Simulation summary

Within DFT-HSE06, GdO(NO₃) (space group Aem2) is found to have a theoretical smallest valence-to-conduction band separation at the same k-point of 4.86 eV.
ScAsTe (space group P4/nmm) was studied in r2SCAN+D4, where its net magnetic moment μ equals 0.00 μ_B/atom.
Within DFT-HSE06, Cu₂CdGeTe₂S₂ (space group C2) is found to have a theoretical smallest valence-to-conduction band separation at the same k-point of 1.04 eV and a theoretical band gap in the presence of spin-orbit coupling of 0.96 eV.
the μ-W₆Fe₇ (0001) surface was studied in RPBE (remark: on the W side of (0001), next to W), where its RPBE energy barrier for H₂O dissociation from the molecularly adsorbed state equals 0.45 eV and its RPBE transition-state energy for H₂O dissociation equals -0.21 eV.